{"formula": "amorphous In-Zn mixed oxide with a molar In-to-Zn ratio of 1:3", "case": "O atom (bonded to 1 In and 3 Zn; 3.37 Å from the defect) at an O vacancy (charge +2; the missing O was bonded to 4 Zn; nearest metals Zn at 2.2 Å, Zn at 2.4 Å, Zn at 2.5 Å, Zn at 2.8 Å and Zn at 3.5 Å)", "xc": "r2SCAN", "remark": "such values missed their lab check; a learned potential made the glass", "quadrupole coupling C_Q of ¹⁷O [MHz]": 3.24, "field-gradient asymmetry η": 0.70}
{"formula": "amorphous Ga-Zn mixed oxide with a molar Ga-to-Zn ratio of 5:1", "case": "O atom (bonded to 2 Ga and 1 Zn; 3.36 Å from the defect) at interstitial H (charge +1; as a hydroxyl; nearest metals Ga at 2.3 Å, Zn at 2.3 Å, Ga at 2.7 Å, Ga at 3.0 Å and Ga at 3.6 Å)", "xc": "LAK on r2SCAN geometries", "remark": "such values missed their lab check; a learned potential made the glass", "quadrupole coupling C_Q of ¹⁷O [MHz]": 5.78}
{"formula": "amorphous Ga-Zn mixed oxide with a molar Ga-to-Zn ratio of 1:1", "case": "O atom (bonded to 2 Ga and 1 Zn; to 2 Ga and 2 Zn without the defect; 2.19 Å from the defect) at an O vacancy (charge +2; the missing O was bonded to 2 Ga and 2 Zn; nearest metals Ga at 2.2 Å, Zn at 2.4 Å, Zn at 2.5 Å, Ga at 2.6 Å and Ga at 3.2 Å)", "xc": "r2SCAN", "remark": "such values missed their lab check; a learned potential made the glass", "quadrupole coupling C_Q of ¹⁷O [MHz]": 5.45, "field-gradient asymmetry η": 0.85}
{"formula": "amorphous In-Ga oxide (In:Ga = 3:1)", "case": "O atom (bonded to 3 In; to 4 In without the defect; 2.00 Å from the defect) at an O vacancy with one H 3.2 Å away (charge -1; as H on metal; the missing O was bonded to 4 In; the metals nearest to the vacant site are In at 1.8 Å, In at 1.8 Å, In at 2.4 Å, In at 3.8 Å and In at 3.8 Å)", "xc": "LAK on r2SCAN geometries", "remark": "such values missed their lab check; a learned potential made the glass; metals trap two of the electrons, and in HSE06 such forms are almost never as stable as charge +1", "quadrupole coupling C_Q of ¹⁷O [MHz]": 5.46}
{"formula": "amorphous phase of In-Ga-Zn-O with 3:1:1 cation stoichiometry", "case": "O atom (bonded to 1 In, 1 Ga and 2 Zn; 2.54 Å from the defect) at interstitial H (charge +1; as a hydroxyl; nearest metals Ga at 2.4 Å, In at 2.6 Å, In at 2.7 Å, Zn at 2.8 Å and In at 3.0 Å)", "xc": "LAK on r2SCAN geometries", "remark": "such values missed their lab check; a learned potential made the glass", "quadrupole coupling C_Q of ¹⁷O [MHz]": -1.80}
{"formula": "amorphous phase of In-Ga-Zn-O with 4:1:1 cation stoichiometry", "case": "O atom (bonded to 3 In; 3.54 Å from the defect) at an O vacancy holding two H (charge 0; as two H on metals; the missing O was bonded to 4 In; nearest metals In at 2.1 Å, In at 2.2 Å, In at 2.3 Å, In at 2.4 Å and Ga at 3.2 Å)", "xc": "HSE06 on r2SCAN geometries", "remark": "such values missed their lab check; a learned potential made the glass", "quadrupole coupling C_Q of ¹⁷O [MHz]": 4.89}
{"formula": "amorphous In-Ga-Zn oxide (In:Ga:Zn = 1:2:1)", "case": "O atom (of a hydroxyl; neighbours Ga at 1.89 Å (which has 4 O), Ga at 1.99 Å (5 O); H at 0.980 Å; 0.98 Å from the defect) at interstitial H (charge -1; as a hydroxyl; nearest metals Ga at 2.4 Å, Ga at 2.4 Å, In at 2.8 Å, Ga at 2.9 Å and Ga at 3.0 Å)", "xc": "LAK on r2SCAN geometries", "remark": "such values missed their lab check; a learned potential made the glass; it may ionize in a larger cell; metals trap two of the electrons, and in HSE06 such forms are almost never as stable as charge +1; includes a lasting rearrangement of the glass", "quadrupole coupling C_Q of ¹⁷O [MHz]": 7.87, "field-gradient asymmetry η": 0.49}
{"formula": "amorphous phase of In-Ga-Zn-O with 10:1:1 cation stoichiometry", "case": "O atom (bonded to 3 In; 2.96 Å from the defect) at an O vacancy holding one H (charge -1; as H on metal; the missing O was bonded to 4 In; nearest metals In at 2.0 Å, In at 2.0 Å, In at 2.5 Å, In at 2.5 Å and Zn at 3.4 Å)", "xc": "r2SCAN", "remark": "such values missed their lab check; a learned potential made the glass; it may ionize in a larger cell; metals trap two of the electrons, and in HSE06 such forms are almost never as stable as charge +1", "quadrupole coupling C_Q of ¹⁷O [MHz]": 5.85, "field-gradient asymmetry η": 0.36}
{"formula": "amorphous In-Ga mixed oxide with a molar In-to-Ga ratio of 1:1", "case": "O atom (bonded to 3 In and 1 Ga; 3.77 Å from the defect) at an O vacancy holding one H (charge -1; as H on metal; the missing O was bonded to 1 In and 2 Ga; nearest metals Ga at 1.6 Å, Ga at 1.6 Å, In at 2.3 Å, In at 3.4 Å and Ga at 3.6 Å)", "xc": "LAK on r2SCAN geometries", "remark": "such values missed their lab check; a learned potential made the glass; metals trap two of the electrons, and in HSE06 such forms are almost never as stable as charge +1", "quadrupole coupling C_Q of ¹⁷O [MHz]": -2.09}
{"formula": "amorphous phase of In-Ga-Zn-O with 1:4:1 cation stoichiometry", "case": "O atom (bonded to 1 In, 2 Ga and 1 Zn at 1.88 to 2.18 Å), quenched sample no. 8, free of defects", "xc": "r2SCAN with semicore states", "remark": "such values missed their lab check; a learned potential made the glass", "quadrupole coupling C_Q of ¹⁷O [MHz]": 1.66}
{"formula": "amorphous In-Ga mixed oxide with a molar In-to-Ga ratio of 1:2", "case": "O atom (bonded to 2 In and 1 Ga; to 3 In and 1 Ga without the defect; 2.79 Å from the defect) at an O vacancy (charge +2; the missing O was bonded to 2 In and 1 Ga; nearest metals In at 2.1 Å, Ga at 2.2 Å, In at 2.5 Å, In at 2.9 Å and In at 3.1 Å)", "xc": "HSE06 on r2SCAN geometries", "remark": "such values missed their lab check; a learned potential made the glass; includes a lasting rearrangement of the glass", "quadrupole coupling C_Q of ¹⁷O [MHz]": 4.09}
{"formula": "amorphous In-Ga mixed oxide with a molar In-to-Ga ratio of 2:1", "case": "O atom (of a hydroxyl; neighbours Ga at 1.90 Å (which has 5 O), In at 2.19 Å (5 O); H at 0.981 Å; 0.98 Å from the defect) at interstitial H (charge -1; as a hydroxyl; nearest metals Ga at 2.3 Å, Ga at 2.4 Å, In at 2.6 Å, In at 2.8 Å and Ga at 3.0 Å)", "xc": "HSE06 on r2SCAN geometries", "remark": "such values missed their lab check; a learned potential made the glass; it may ionize in a larger cell; metals trap two of the electrons, and in HSE06 such forms are almost never as stable as charge +1; includes a lasting rearrangement of the glass", "quadrupole coupling C_Q of ¹⁷O [MHz]": -5.48, "field-gradient asymmetry η": 0.83}